* CrB-type ScSi (Cmcm): DFT (r2SCAN) net spin moment 0.00 μ_B/atom